HfCdCu$_2$O$_4$ in No. 164 / vdW-DF (remark: doubtful: it includes the strain energy of another functional's geometry) / formation energy per atom -1.6 eV/atom
PbSrSe$_2$ in No. 166 / r2SCAN (remark: doubtful: it includes the strain energy of another functional's geometry) / formation energy per atom -1.5 eV/atom
PdCo$_3$RuSi$_{10}$ in No. 44 / PBEsol / formation energy per atom -0.5 eV/atom
ZnCdO$_2$ in No. 160 / LDA / formation energy per atom -1.5 eV/atom
InMgAg$_4$La$_2$ in No. 123 / r2SCAN+rVV10 (remark: doubtful: it includes the strain energy of another functional's geometry) / formation energy per atom -0.3 eV/atom
Bi$_2$Sn$_4$Cu$_5$Au in No. 8 / PBEsol / formation energy per atom 0.0 eV/atom
NbTa3Si4 in Pmm2 / r2SCAN (remark: doubtful: it includes the strain energy of another functional's geometry) / formation energy per atom -0.3 eV/atom
spinel Rh$_2$MnO$_4$ / r2SCAN (remark: doubtful) / formation energy per atom -1.3 eV/atom